Relaxed structures from a DFT study of interstitial H near the interface of amorphous Al2O3 on monolayer MoS2

They can include metastable forms and reference structures, such as a clean host or a free molecule. Learned potentials proposed many of the starting structures, and made any amorphous part.

A periodic cell (Al60H9Mo16O94S32, charge -1), relaxed in HSE06+D3(BJ):
211
Lattice="12.6898 0 0 0 10.9897 0 0 0 19.6064" pbc="T T T"
S 2.022 10.018 1.537
S 5.295 10.03 1.511
S 0.436 1.784 1.633
S 3.648 1.777 1.561
S 6.832 1.779 1.566
S 9.988 1.772 1.59
S 2.05 4.523 1.629
S 5.225 4.526 1.612
S 8.4 4.522 1.593
S 11.579 4.523 1.592
S 0.494 7.245 1.609
S 3.653 7.212 1.614
S 6.793 7.239 1.627
S 9.978 7.261 1.606
S 8.412 10 1.585
S 11.542 9.997 1.606
Mo 3.673 9.128 2.957
Mo 5.241 0.848 3.083
Mo 8.4 0.846 3.114
Mo 11.561 0.839 3.136
Mo 2.058 0.851 3.091
Mo 3.643 3.576 3.132
Mo 6.823 3.585 3.127
Mo 9.989 3.608 3.13
Mo 8.398 6.336 3.143
Mo 11.58 6.347 3.131
Mo 0.461 9.088 3.114
Mo 6.82 9.103 3.115
Mo 9.981 9.095 3.145
Mo 0.458 3.602 3.154
Mo 2.08 6.329 3.193
Mo 5.203 6.316 3.203
S 3.652 1.725 4.626
S 2.115 9.96 4.566
S 5.19 9.983 4.607
S 0.476 1.742 4.663
S 6.808 1.743 4.653
S 9.977 1.769 4.652
S 2.052 4.474 4.686
S 5.237 4.453 4.682
S 8.402 4.501 4.676
S 11.566 4.536 4.662
S 0.463 7.275 4.676
S 6.824 7.279 4.682
S 9.991 7.259 4.67
S 8.389 10.016 4.668
S 11.582 10.002 4.671
S 3.643 7.043 4.943
H 3.627 5.932 5.779
H 2.059 10.643 6.559
H 8.296 6.998 6.777
H 8.987 1.769 6.999
H 3.194 2.293 7.322
O 11.372 3.469 7.334
O 2.232 2.598 7.377
O 2.252 10.87 7.481
O 11.642 6.532 7.706
O 8.497 6.876 7.715
O 10.543 9.106 7.684
O 12.323 0.613 7.84
O 9.408 1.573 7.837
O 4.709 2.018 7.798
O 0.735 8.853 7.878
O 6.619 4.543 8.023
Al 11.184 1.975 8.12
O 3.839 4.768 8.117
Al 11.999 4.84 8.122
O 1.063 5.306 8.066
Al 1.312 1.284 8.235
Al 10.222 7.507 8.182
Al 11.989 9.84 8.222
Al 0.745 7.101 8.298
O 2.712 7.54 8.329
Al 5.235 3.584 8.408
O 4.542 9.872 8.43
Al 2.188 4.024 8.478
Al 2.482 9.339 8.467
Al 7.106 6.057 8.604
O 5.596 7.113 8.591
Al 5.148 0.585 8.691
Al 3.943 6.39 8.782
O 6.816 1.046 9.134
O 0.502 2.747 9.225
Al 8.539 1.371 9.395
Al 5.505 8.708 9.366
O 2.326 1.071 9.68
O 10.823 1.897 9.88
O 11.567 4.775 9.853
O 10.096 7.168 9.887
O 0.22 7.271 10.005
O 12.019 9.885 10.012
O 9.343 0.002 10.164
O 5.256 3.369 10.201
O 2.641 3.736 10.157
O 6.866 9.324 10.242
O 2.143 9.62 10.238
O 7.586 6.17 10.306
O 4.845 0.518 10.501
O 3.697 6.137 10.536
O 8.02 2.546 10.624
Al 11.8 3.196 10.646
Al 1.626 2.376 10.653
Al 11.518 6.345 10.735
Al 11.184 0.263 10.792
Al 6.204 1.898 10.848
Al 3.116 0.109 10.94
O 4.63 8.548 10.884
Al 0.56 8.807 10.897
Al 3.999 4.427 11.11
Al 8.216 10.064 11.085
Al 8.935 7.107 11.305
O 0.072 0.973 11.374
Al 3.407 7.538 11.632
Al 5.618 9.935 11.729
O 0.509 3.244 11.829
Al 6.837 5.582 11.776
O 9.165 8.798 11.825
O 7.051 0.153 11.983
Al 8.848 3.094 12.045
O 10.57 3.475 12.007
O 2.595 1.644 12.137
O 10.23 6.176 12.083
O 1.746 7.901 12.125
O 12.557 5.675 12.241
O 5.318 4.947 12.287
O 12.046 8.399 12.312
O 3.896 10.325 12.412
O 10.621 10.807 12.482
O 5.876 2.257 12.608
O 2.874 4.358 12.634
O 7.712 4.286 12.653
O 7.745 6.763 12.724
Al 0.731 1.542 12.895
Al 10.546 9.098 13.013
Al 1.001 4.418 13.088
Al 10.952 4.889 13.063
Al 0.445 7.142 13.116
O 8.821 1.777 13.181
O 6.203 9.004 13.16
O 4.002 7.121 13.307
Al 7.087 1.228 13.595
Al 3.191 2.69 13.611
O 1.392 0.022 13.747
Al 10.318 1.031 13.689
Al 6.083 3.789 13.673
Al 3.128 10.817 13.852
Al 3.388 5.576 13.993
O 11.991 1.537 14.068
O 1.467 2.84 14.125
Al 8.125 5.685 14.073
O 1.554 5.864 14.118
Al 4.904 8.396 14.141
O 12.182 4.324 14.292
O 9.644 4.747 14.277
O 9.454 8.634 14.438
O 4.336 3.858 14.469
O 3.727 1.278 14.639
O 12.078 7.125 14.646
Al 7.488 9.128 14.73
O 6.881 2.592 14.794
O 6.569 5.222 14.771
O 6.947 10.885 14.773
O 3.661 9.495 14.908
O 11.698 9.734 14.883
Al 0.26 10.918 15.073
O 9.771 0.415 15.19
Al 12.584 2.806 15.371
O 6.024 8.239 15.468
Al 0.049 5.617 15.647
O 8.486 6.529 15.674
Al 10.141 7.102 15.721
O 3.644 5.847 15.778
Al 9.908 4.32 16.007
Al 12.536 8.353 15.967
Al 10.031 9.777 15.992
O 1.157 9.585 16.111
O 0.503 1.264 16.23
O 10.797 2.793 16.211
Al 4.409 4.313 16.238
Al 4.08 1.411 16.389
O 11.006 5.643 16.372
O 8.246 9.606 16.392
O 0.671 4.089 16.46
Al 2.875 9.511 16.483
Al 7.021 2.726 16.556
Al 7.098 5.478 16.551
O 0.96 6.973 16.589
Al 7.065 10.987 16.615
Al 9.849 1.368 16.661
O 8.336 4.103 16.747
O 10.891 8.324 16.733
O 5.737 1.292 16.844
O 3.352 2.984 16.791
O 5.909 4.062 17.01
O 8.158 1.414 17.113
Al 2.636 6.596 17.073
O 2.995 0.183 17.169
Al 5.573 8.054 17.156
O 3.636 8.117 17.274
O 10.57 10.956 17.446
Al 1.97 3.797 17.595
O 6.326 6.623 17.614
Al 1.356 0.782 17.667
O 5.952 9.753 17.669
H 11.337 10.81 18.029
O 2.648 5.259 18.145
O 1.53 2.348 18.544
H 5.593 10.117 18.485
O 0.33 10.751 18.576
H 1.049 2.349 19.392
H 0.604 10.284 19.366

A periodic cell (Al60H9Mo16O94S32, charge -1), relaxed in HSE06+D3(BJ):
211
Lattice="12.6898 0 0 0 10.9897 0 0 0 19.6064" pbc="T T T"
S 3.578 1.745 1.538
S 6.739 1.73 1.523
S 9.919 1.754 1.539
S 5.158 4.451 1.473
S 8.339 4.496 1.51
S 11.518 4.513 1.533
S 6.787 7.27 1.476
S 9.924 7.267 1.52
S 8.33 9.996 1.532
S 0.379 1.783 1.612
S 1.983 4.527 1.578
S 0.421 7.257 1.555
S 3.553 7.256 1.559
S 2.009 9.981 1.591
S 5.145 9.972 1.559
S 11.481 10.004 1.558
Mo 5.203 6.308 2.928
Mo 6.744 3.576 3.04
Mo 8.334 6.336 3.038
Mo 5.156 0.83 3.077
Mo 8.326 0.835 3.067
Mo 11.489 0.838 3.098
Mo 1.991 0.859 3.087
Mo 0.391 3.62 3.115
Mo 3.589 3.582 3.067
Mo 9.921 3.599 3.062
Mo 11.494 6.346 3.062
Mo 1.989 6.37 3.141
Mo 3.565 9.047 3.144
Mo 0.372 9.088 3.091
Mo 6.758 9.065 3.066
Mo 9.908 9.088 3.083
S 0.393 1.77 4.632
S 3.589 1.761 4.607
S 6.741 1.763 4.602
S 9.9 1.773 4.601
S 2.009 4.501 4.632
S 5.168 4.547 4.562
S 8.319 4.506 4.58
S 11.48 4.541 4.608
S 6.706 7.215 4.57
S 9.896 7.248 4.6
S 0.358 7.261 4.627
S 1.958 10.013 4.599
S 5.187 9.992 4.625
S 8.319 9.995 4.614
S 11.483 10.001 4.633
S 3.397 7.345 4.883
H 2.427 7.896 5.723
H 2.008 10.66 6.618
H 8.377 6.957 6.789
H 8.921 1.613 6.953
H 3.213 2.283 7.346
O 11.429 3.461 7.318
O 2.257 2.605 7.402
O 2.244 10.889 7.528
O 8.552 6.869 7.735
O 10.585 9.082 7.735
O 9.385 1.536 7.787
O 4.747 2.045 7.82
O 11.682 6.49 7.756
O 12.32 0.615 7.851
O 0.751 8.849 7.918
O 6.691 4.558 8.036
Al 11.144 1.965 8.067
O 3.926 4.811 8.076
O 1.112 5.308 8.086
Al 12.055 4.786 8.19
Al 10.27 7.478 8.223
Al 1.296 1.317 8.283
Al 0.754 7.092 8.333
Al 12.013 9.847 8.27
Al 5.306 3.607 8.416
Al 2.303 4.079 8.421
O 2.754 7.565 8.353
O 4.594 9.913 8.426
Al 2.489 9.355 8.504
Al 7.156 6.073 8.63
O 5.657 7.146 8.591
Al 5.213 0.616 8.708
Al 4.008 6.424 8.772
O 6.873 1.087 9.164
O 0.505 2.73 9.271
Al 8.622 1.414 9.426
Al 5.541 8.741 9.361
O 2.311 1.098 9.724
O 10.707 1.911 9.808
O 11.611 4.697 9.913
O 10.135 7.13 9.923
O 0.233 7.261 10.038
O 2.728 3.793 10.105
O 12.056 9.924 10.066
O 5.322 3.415 10.218
O 9.343 10.969 10.187
O 7.608 6.18 10.341
O 6.887 9.345 10.263
O 2.152 9.646 10.264
O 4.87 0.56 10.507
O 3.769 6.158 10.528
Al 1.722 2.489 10.648
O 8.058 2.56 10.669
Al 11.844 3.041 10.694
Al 11.097 0.25 10.806
Al 11.552 6.278 10.762
Al 3.145 0.142 10.949
Al 6.253 1.923 10.872
O 4.643 8.588 10.865
Al 0.576 8.798 10.93
Al 4.065 4.457 11.12
Al 8.226 10.058 11.129
Al 8.973 7.088 11.337
O 12.509 1.184 11.409
Al 3.442 7.561 11.617
Al 5.635 9.952 11.737
O 0.603 3.298 11.84
Al 6.867 5.588 11.817
O 9.19 8.783 11.846
O 7.066 0.17 12.007
O 2.59 1.659 12.134
Al 8.881 3.105 12.093
O 10.619 3.424 12.065
O 10.258 6.139 12.111
O 1.781 7.905 12.126
O 5.34 4.971 12.344
O 12.593 5.686 12.283
O 12.086 8.415 12.36
O 3.917 10.347 12.408
O 10.595 10.79 12.524
O 5.886 2.278 12.634
O 2.933 4.346 12.622
O 7.738 4.292 12.687
O 7.784 6.766 12.761
Al 0.724 1.605 12.883
Al 10.568 9.084 13.042
Al 1.06 4.445 13.119
Al 10.993 4.863 13.093
Al 0.501 7.148 13.144
O 8.831 1.782 13.22
O 6.231 9.018 13.164
O 4.052 7.143 13.265
Al 7.098 1.239 13.62
Al 3.221 2.705 13.64
O 1.381 0.038 13.7
Al 10.335 1.042 13.712
Al 6.082 3.798 13.737
Al 3.123 10.81 13.839
Al 3.5 5.573 13.965
O 12.011 1.547 14.107
O 1.494 2.854 14.149
Al 8.162 5.673 14.099
O 1.641 5.867 14.128
Al 4.938 8.389 14.144
O 12.228 4.341 14.333
O 9.677 4.727 14.307
O 4.328 3.88 14.539
O 9.494 8.612 14.475
O 3.749 1.259 14.623
O 12.17 7.141 14.684
Al 7.516 9.136 14.746
O 6.885 2.589 14.828
O 6.606 5.226 14.792
O 6.981 10.888 14.794
O 3.677 9.488 14.891
O 11.718 9.752 14.922
Al 0.276 10.946 15.06
O 9.801 0.433 15.224
Al 12.604 2.817 15.402
O 6.059 8.251 15.476
Al 0.07 5.63 15.684
O 3.787 5.981 15.7
O 8.509 6.512 15.713
Al 10.138 7.128 15.778
Al 9.914 4.337 16.046
Al 12.574 8.368 15.99
Al 10.073 9.798 16.02
O 1.199 9.593 16.095
O 0.545 1.27 16.245
O 10.821 2.814 16.255
Al 4.122 1.394 16.363
Al 4.314 4.399 16.409
O 11.024 5.666 16.393
O 8.286 9.608 16.41
O 0.681 4.102 16.514
Al 2.913 9.517 16.475
Al 7.104 0.002 16.636
Al 7.013 2.732 16.589
Al 7.09 5.468 16.567
O 1.018 6.961 16.646
Al 9.868 1.388 16.694
O 3.343 2.911 16.771
O 8.337 4.102 16.781
O 10.932 8.338 16.769
O 5.763 1.279 16.866
O 5.887 4.068 17.026
Al 2.729 6.626 16.983
O 8.176 1.425 17.143
O 3.043 0.17 17.171
Al 5.612 8.066 17.164
O 3.679 8.145 17.29
O 10.596 10.976 17.481
Al 2.003 3.735 17.578
O 6.338 6.627 17.634
Al 1.409 0.766 17.668
O 6.003 9.756 17.691
O 2.963 5.143 17.879
H 11.363 10.825 18.059
H 5.563 10.151 18.448
O 1.556 2.33 18.57
O 0.392 10.732 18.587
H 0.679 10.213 19.337
H 1.03 2.33 19.392

A periodic cell (Al120H17Mo32O188S64, charge +1), relaxed in HSE06+D3(BJ):
421
Lattice="12.6898 10.9897 0 -12.6898 10.9897 0 0 0 19.6064" pbc="T T T"
S 0.437 7.212 1.545
S 0.416 1.727 1.614
S -4.328 4.46 1.558
S -1.147 4.462 1.552
S 2.015 4.458 1.575
S -5.913 7.205 1.57
S -2.75 7.218 1.558
S 3.617 7.198 1.552
S 6.782 7.203 1.563
S -10.652 9.945 1.575
S -7.488 9.95 1.565
S 2.034 9.948 1.576
S 5.202 9.95 1.568
S 8.366 9.95 1.562
S -4.326 9.953 1.568
S -1.179 9.956 1.582
S -9.075 12.704 1.558
S -5.908 12.702 1.561
S -2.737 12.701 1.573
S 0.413 12.72 1.629
S 3.615 12.708 1.565
S 6.779 12.704 1.562
S 9.951 12.701 1.562
S -7.496 15.445 1.556
S -4.322 15.447 1.559
S -1.14 15.448 1.564
S 2.016 15.446 1.591
S 5.192 15.448 1.567
S -2.742 18.202 1.56
S 0.443 18.194 1.551
S 3.618 18.185 1.563
S -1.175 20.94 1.572
Mo 3.609 3.543 3.101
Mo -2.735 3.554 3.095
Mo 0.429 3.563 3.122
Mo -4.323 6.287 3.098
Mo -1.152 6.297 3.079
Mo 2.024 6.295 3.091
Mo 5.194 6.282 3.098
Mo -9.067 9.024 3.102
Mo -5.905 9.039 3.108
Mo -2.747 9.04 3.116
Mo 0.42 9.034 3.095
Mo 3.62 9.019 3.098
Mo 6.789 9.033 3.105
Mo 9.947 9.04 3.11
Mo -10.661 11.793 3.097
Mo -7.495 11.786 3.099
Mo -4.329 11.785 3.104
Mo -1.163 11.78 3.124
Mo 2.029 11.793 3.103
Mo 5.197 11.786 3.103
Mo 8.363 11.782 3.096
Mo 11.53 11.778 3.109
Mo -5.911 14.532 3.1
Mo -2.734 14.542 3.103
Mo 3.611 14.533 3.114
Mo 6.781 14.534 3.105
Mo 0.432 14.552 3.14
Mo -4.323 17.276 3.097
Mo -1.147 17.286 3.088
Mo 2.026 17.285 3.103
Mo 5.195 17.273 3.11
Mo 0.423 20.022 3.092
S 0.435 1.715 4.643
S -4.318 4.457 4.641
S -1.16 4.493 4.623
S 2.027 4.476 4.641
S -5.904 7.204 4.643
S -2.733 7.2 4.633
S 0.431 7.202 4.627
S 3.61 7.193 4.636
S 6.781 7.198 4.638
S -10.673 9.941 4.6
S 2.019 9.938 4.597
S 5.198 9.947 4.639
S -7.493 9.956 4.642
S 8.367 9.956 4.647
S -9.078 12.699 4.629
S -5.914 12.703 4.642
S -2.748 12.712 4.639
S 3.618 12.695 4.632
S 6.784 12.701 4.641
S 9.95 12.71 4.625
S -7.496 15.443 4.639
S -4.323 15.447 4.641
S -1.161 15.483 4.636
S -2.732 18.194 4.631
S 0.435 18.2 4.633
S 3.611 18.191 4.648
S -1.15 20.938 4.643
S -1.154 9.945 4.651
S -4.328 9.958 4.653
S 0.436 12.701 4.657
S 5.199 15.443 4.65
S 2.031 15.466 4.658
H 2.249 10.532 6.582
H -10.71 10.71 6.61
H -4.511 7.028 6.795
H -4.178 17.781 6.753
H 8.819 12.522 6.988
H -3.475 13.043 7.109
O -1.318 3.403 7.231
H 5.271 9.764 7.167
H -9.497 13.345 7.33
H 3.286 13.263 7.294
O 2.318 13.524 7.344
O -1.279 14.5 7.339
O 2.237 2.692 7.371
O 2.356 10.721 7.529
O -10.449 10.961 7.504
O -1.244 6.348 7.728
O -4.292 6.907 7.727
O -2.178 9.004 7.666
O 4.839 13.028 7.749
O -0.986 17.574 7.699
O -4.046 17.794 7.707
O -2.103 20.144 7.71
O -0.372 0.641 7.823
O 0.605 8.704 7.834
O -0.305 11.548 7.838
O 9.342 12.484 7.786
O -7.977 13.069 7.757
O -3.13 12.637 7.906
O 0.769 19.891 7.879
Al -1.599 1.926 8.01
O 3.938 4.887 8.005
O 1.015 5.357 8.026
O -5.963 15.512 7.987
O 6.623 15.57 8.034
O 3.138 7.801 8.149
O 5.408 9.984 8.095
O 3.831 15.742 8.123
Al -0.657 15.882 8.117
O 1.102 16.305 8.079
Al 1.272 1.39 8.245
Al -0.696 4.646 8.206
Al -2.591 7.436 8.209
Al -0.793 9.823 8.224
Al 1.395 12.211 8.198
Al -1.301 13.036 8.235
Al -2.396 18.541 8.211
Al 0.336 7.002 8.264
Al 0.802 18.127 8.308
O 2.721 18.572 8.339
Al -0.657 20.87 8.26
Al 2.3 4.195 8.355
O -8.16 9.917 8.423
Al -7.397 14.623 8.363
Al 5.252 14.608 8.414
Al 2.205 9.189 8.467
Al -10.185 9.405 8.48
Al 2.178 14.962 8.473
O -7.13 7.142 8.593
O 5.811 7.117 8.559
Al -5.432 16.996 8.611
Al -5.637 6.089 8.658
Al 4.109 6.505 8.699
Al -7.527 11.631 8.652
Al 5.42 11.71 8.7
Al 3.919 17.379 8.771
O -5.854 12.086 9.076
O 0.537 13.688 9.104
O 0.45 2.816 9.215
Al 5.748 8.686 9.344
O 6.969 12.218 9.275
Al -7.206 8.74 9.367
Al -4.139 12.394 9.37
Al 8.739 12.511 9.507
O 2.344 12.023 9.662
O -10.428 12.166 9.695
O -2.034 1.962 9.757
O -1.168 4.685 9.911
O -2.658 7.132 9.914
O -1.101 15.825 9.851
O -2.548 18.236 9.916
O 2.695 3.898 10.041
O 0.103 7.248 9.993
O -0.708 9.867 9.996
O -1.74 12.919 9.985
O 0.256 18.308 10.004
O -0.613 20.949 10.054
O -5.834 9.369 10.228
O 2.075 9.561 10.194
O -10.533 9.71 10.242
O -3.325 11.04 10.154
O 9.361 11.015 10.238
O -7.406 14.447 10.159
O 5.265 14.35 10.204
O 2.619 14.666 10.155
O 6.99 9.308 10.335
O -5.011 17.16 10.322
O -5.163 6.22 10.355
O 3.764 6.237 10.443
O 4.857 11.334 10.363
O -7.856 11.629 10.436
O 3.688 17.11 10.525
Al 1.703 2.591 10.592
Al 1.576 13.292 10.639
O -4.657 13.569 10.608
Al -0.893 3.041 10.705
O 4.644 8.644 10.71
O 8.127 13.677 10.726
Al -0.963 14.319 10.741
Al -1.248 6.263 10.757
Al 11.096 11.227 10.824
Al -1.446 11.273 10.822
Al -6.49 12.951 10.815
Al -1.136 17.406 10.762
O -8.06 8.565 10.894
Al 0.494 8.779 10.916
Al 3.127 11.042 10.881
Al -9.563 11.209 10.914
Al 6.372 13.027 10.896
Al 0.61 19.829 10.915
Al 4.045 4.54 11.065
Al -4.466 10.106 11.064
Al 3.975 15.395 11.103
Al 8.269 10.107 11.206
Al -3.712 18.162 11.343
O -0.242 1.261 11.375
Al -3.79 7.132 11.352
O 0.209 11.858 11.378
Al 3.421 7.638 11.538
Al 3.437 18.506 11.632
Al -7.061 9.951 11.738
Al 5.636 9.989 11.662
O 0.587 3.35 11.798
Al -5.887 5.636 11.833
O -3.529 8.834 11.829
O 0.476 14.204 11.812
Al -5.811 16.618 11.783
O 9.226 8.836 11.918
O -5.645 11.169 11.968
O 7.057 11.225 11.986
O -2.163 14.556 12.049
O -2.069 3.447 12.103
O -2.514 6.147 12.107
O 1.73 7.89 12.06
O 2.619 12.62 12.143
O -10.117 12.72 12.079
Al -3.867 14.113 12.054
O -2.417 17.237 12.11
O 1.789 18.91 12.117
Al 8.888 14.178 12.19
O -0.103 16.674 12.228
O 5.34 5.021 12.265
O -0.169 5.713 12.263
O -0.649 8.432 12.345
O 5.294 15.941 12.292
O -0.595 19.411 12.315
O 3.873 10.29 12.365
O -8.761 10.432 12.366
O -2.048 10.839 12.488
O 10.613 10.82 12.54
O 2.904 4.423 12.577
O -6.801 13.297 12.577
O 5.888 13.291 12.62
O 2.864 15.343 12.623
O -5.003 4.347 12.728
O 7.763 6.812 12.744
O -4.976 15.314 12.674
Al 0.708 1.654 12.841
O -4.967 6.811 12.779
Al 0.759 12.508 12.912
Al -2.15 9.131 13.031
Al 1.023 4.486 13.089
Al -1.722 4.909 13.106
Al 0.451 7.167 13.124
O 6.202 9.071 13.114
Al 1 15.403 13.077
Al -1.746 15.956 13.109
Al 0.491 18.139 13.111
Al -2.06 20.112 13.119
O 4.014 7.198 13.221
O -6.493 9.027 13.164
O -3.869 12.788 13.176
O 8.816 12.808 13.258
O 4.023 18.105 13.307
O -11.318 11.069 13.64
Al -5.612 12.244 13.579
Al 7.08 12.252 13.628
Al -9.492 13.73 13.573
Al 3.194 13.694 13.597
Al -2.374 12.047 13.697
Al 10.329 12.063 13.716
Al -6.598 14.818 13.66
Al 6.069 14.813 13.704
Al -9.575 10.847 13.804
Al 3.14 10.854 13.811
O 1.403 11.017 13.795
Al 3.419 5.647 13.93
Al 3.393 16.566 13.996
O -0.682 1.576 14.081
O 1.481 2.903 14.104
Al -4.58 5.708 14.114
O 1.585 5.929 14.081
Al -7.781 8.398 14.143
Al 4.911 8.453 14.093
O -0.696 12.546 14.061
O 1.466 13.838 14.114
Al -4.578 16.732 14.109
O 1.57 16.857 14.109
O -0.486 4.369 14.324
O -3.053 4.751 14.304
O -0.508 15.341 14.292
O -3.052 15.815 14.31
O 4.344 3.895 14.428
O 9.466 8.632 14.505
O -3.237 8.656 14.452
O 4.323 14.872 14.472
O -8.981 12.298 14.597
O 3.754 12.288 14.623
O -0.579 18.133 14.627
O -0.611 7.144 14.663
Al -5.205 9.153 14.728
Al 7.502 9.151 14.747
O -5.736 10.912 14.761
O 6.962 10.906 14.787
O -5.818 13.609 14.781
O 6.848 13.61 14.829
O -6.133 16.246 14.782
O 6.543 16.247 14.817
O -0.979 20.732 14.811
O -9.046 9.512 14.851
O 3.657 9.528 14.88
O -0.992 9.756 14.898
Al -12.436 10.97 14.999
Al 0.251 10.945 15.098
O -2.915 11.429 15.197
O 9.807 11.422 15.222
Al -0.091 2.841 15.381
O 6.026 8.26 15.429
Al -0.111 13.824 15.368
O -6.665 8.259 15.47
Al 0.052 16.64 15.647
Al 0.029 5.644 15.682
O 3.661 5.895 15.729
O -4.207 6.548 15.706
Al -2.558 7.132 15.749
O -4.232 17.556 15.728
O 3.645 16.854 15.787
Al -2.581 18.136 15.767
Al -0.138 19.372 15.928
Al -2.788 4.343 16.039
Al -0.159 8.378 15.973
Al -2.665 9.805 16.006
Al 10.023 9.805 16.031
Al -2.786 15.353 16.028
O 1.156 20.626 16.063
O 0.521 1.284 16.204
O -1.885 2.821 16.236
Al 4.419 4.353 16.191
O 1.138 9.624 16.178
O 0.49 12.288 16.244
O -1.899 13.819 16.207
Al 4.424 15.328 16.238
Al -8.609 12.434 16.341
O -1.694 5.672 16.401
Al -9.816 9.533 16.433
O -4.45 9.633 16.397
O 8.243 9.631 16.425
Al 4.086 12.431 16.378
O -1.684 16.681 16.384
O 0.675 4.119 16.48
Al 2.876 9.544 16.453
Al -5.676 13.746 16.545
O 0.671 15.109 16.455
Al -5.6 5.509 16.591
O 0.964 6.998 16.593
Al -5.625 11.02 16.602
Al 7.067 11.017 16.628
Al 7.018 13.745 16.589
Al -5.607 16.495 16.571
O 0.972 18.004 16.58
O 3.36 3.018 16.748
Al -2.848 12.395 16.66
Al 9.859 12.386 16.686
O -1.763 19.361 16.735
O -4.36 4.13 16.781
O -1.8 8.355 16.754
O -6.96 12.307 16.825
O 3.357 14.003 16.79
O -4.361 15.121 16.76
O 5.735 12.304 16.871
Al 2.653 6.623 17.036
O -6.793 15.078 17.006
Al 5.562 8.082 17.119
O -9.673 11.189 17.135
O -4.539 12.437 17.109
O 8.163 12.431 17.128
O 5.903 15.079 17.053
Al 2.64 17.614 17.072
Al -7.116 8.091 17.157
O 3.004 11.199 17.162
O -9.055 8.157 17.257
O 3.636 8.154 17.25
O -2.127 10.999 17.461
O 10.571 10.982 17.487
Al 1.999 3.823 17.578
O -6.368 6.667 17.65
O 6.297 6.658 17.622
O 5.941 9.781 17.648
Al -11.31 11.781 17.629
Al 1.973 14.82 17.585
O -6.737 9.796 17.663
Al 1.364 11.79 17.662
H 11.352 10.835 18.046
H -1.359 10.871 18.041
O 2.681 5.29 18.12
O 2.624 16.288 18.166
H -7.254 10.237 18.34
H 5.428 10.207 18.337
O 1.567 2.358 18.523
O 1.537 13.364 18.539
O -12.317 10.794 18.604
O 0.351 10.852 18.683
H 0.597 10.028 19.095
H 0.677 21.134 19.233
H 1.051 2.36 19.344
H 1.028 13.369 19.365
